{"formula": "Sr4Al6O12Te sodalite", "xc": "LAK", "remark": "doubtful: it includes the strain energy of another functional's geometry", "formation energy [eV atom⁻¹]": -3.29}
{"formula": "MgHg2Te3", "sg": "P3m1", "xc": "hybrid DFT (HSE06)", "conduction-band effective mass [m₀]": 0.05}
{"formula": "CdAs2", "sg": "Pna21", "xc": "DFT (r2SCAN)", "arithmetic mean of the Voigt and Reuss shear moduli [GPa]": 22.55, "aggregate Young's modulus Y (VRH) [GPa]": 58.89, "Poisson's ratio from the Hill-averaged bulk and shear moduli": 0.306, "longitudinal sound speed in the polycrystalline material [km/s]": 3.907, "transverse elastic wave velocity in the polycrystal [km/s]": 2.067}
{"formula": "KNaCa2Br6", "sg": "R3", "xc": "DFT-PBEsol", "frequency of the lowest Γ-point optical mode (negative values denote imaginary frequencies) [cm-1]": 42.41, "mean electronic dielectric constant ε_∞": 3.022, "n_avg (long-wavelength limit, mean over directions)": 1.738, "birefringence Δn (n_e − n_o)": 0.003}
{"formula": "HfTiSe2Te2", "sg": "P3m1", "xc": "HSE06+D3(BJ)", "calculated electronic band gap [eV]": 0.00}
{"formula": "Ru3Ni2", "sg": "Cmmm", "xc": "DFT (r2SCAN)", "bulk modulus B [GPa]": 285}
{"formula": "ZrTiCo2Cu2In2", "sg": "P-4m2", "case": "(110) biaxial strain, ε = +0.8%", "xc": "DFT (r2SCAN)", "density of electronic states g(E) within roughly 0.2 eV on either side of the Fermi level [states/eV per atom]": 0.880, "E_strain [meV/atom]": 1.045, "⟨σ_∥⟩ (tension positive) [GPa]": 1.371}
{"formula": "Hf2Se3Te", "sg": "P3m1", "case": "ε_[1-100] = -0.75%, uniaxial", "xc": "r²SCAN+D3(BJ)", "frequency of the lowest Γ-point optical mode (negative values denote imaginary frequencies) [cm-1]": 19.94}
{"formula": "Ag2In", "sg": "R3m", "xc": "BEEF-vdW", "volume [A^3/atom]": 20.9}
{"formula": "ScZrTaO6", "sg": "P42nm", "case": "(001) biaxial strain, ε = -2.4%", "xc": "DFT-PBEsol", "remark": "without LO-TO splitting", "highest phonon wavenumber at q = 0 (without LO–TO splitting) [cm-1]": 855}
{"formula": "TiNb3B4", "sg": "Pmm2", "xc": "PET-OMAD-S (machine-learned potential)", "volume [A^3/atom]": 11.0}
{"formula": "Ba2Ga3Si3In2", "sg": "C2", "xc": "WC", "remark": "doubtful: it includes the strain energy of another functional's geometry", "formation energy [eV atom⁻¹]": -0.33}
{"formula": "Al4NP2As", "sg": "Cm", "case": "with the lattice vectors of Ga4NP2As", "xc": "TPSSh", "calculated direct band gap [eV]": 1.032}
{"formula": "LaHS2", "sg": "P21/m", "case": "-1% uniaxial strain along [100]", "xc": "hybrid DFT (HSE06)", "frequency of the lowest Γ-point optical mode (negative values denote imaginary frequencies) [cm-1]": 69.51}
{"formula": "InGaAl2N4", "sg": "R-3m", "case": "under 10 GPa", "xc": "AK13", "calculated direct band gap [eV]": 3.513}
{"formula": "Pb4Se3S", "sg": "Cm", "case": "with the lattice vectors of Sn4Se3S", "xc": "DFT (r2SCAN)", "frequency of the lowest Γ-point optical mode (negative values denote imaginary frequencies) [cm-1]": 12.13}